(1 1 0)-oriented Li₂AgAl surface (F-43m, no. 216), 4.4 Å film | PBE | work function: 3.27 eV